{"formula": "tetragonal Li2TiF6", "sg": "P4_2/mnm, no. 136", "xc": "HSE06", "calculated band gap [eV]": 6.79}
{"formula": "orthorhombic YTeS", "sg": "Immm, no. 71", "xc": "HSE06", "calculated band gap [eV]": 0.00}
{"formula": "tetragonal La6Co13Pb", "sg": "I4/mcm, no. 140", "xc": "r2SCAN", "calculated band gap [eV]": 0.00}
{"formula": "orthorhombic ordered Cs0.25Na0.5Li0.25Cl", "sg": "Cmcm, no. 63", "xc": "r2SCAN+rVV10", "calculated band gap [eV]": 5.82}
{"formula": "monoclinic SrGe3Cl8", "sg": "Cm, no. 8", "xc": "HSE06", "calculated band gap [eV]": 3.25}
{"formula": "CoGe(BO3)2", "sg": "R-3", "xc": "HSE06", "calculated band gap [eV]": 4.96}
{"formula": "2H-NaTaS2", "xc": "HSE06", "calculated band gap [eV]": 1.04}
{"formula": "orthorhombic C2H3ClCuN", "sg": "Pnma, no. 62", "xc": "HSE06", "calculated band gap [eV]": 4.27}
{"formula": "LuOF", "sg": "P21/c", "xc": "HSE06", "calculated band gap [eV]": 6.44}
{"formula": "tetragonal Ba2TaSe2S2", "sg": "I4/mmm, no. 139", "xc": "HSE06", "calculated band gap [eV]": 0.00}
{"formula": "Ca3SbO6", "sg": "C2/m", "xc": "HSE06", "calculated band gap [eV]": 0.00}
{"formula": "elpasolite K2NaScF6", "xc": "HSE06", "calculated band gap [eV]": 9.18}
{"formula": "C15H12CoN6O3", "sg": "P-1", "xc": "HSE06", "calculated band gap [eV]": 3.08}
{"formula": "hexagonal Y4GeN3", "sg": "P6_3/mmc, no. 194", "xc": "HSE06", "calculated band gap [eV]": 0.00}
{"formula": "C8H10I2", "sg": "C2/c", "xc": "HSE06", "calculated band gap [eV]": 4.37}
{"formula": "hexagonal GdMgCu", "sg": "P-62m, no. 189", "xc": "r2SCAN", "calculated band gap [eV]": 0.00}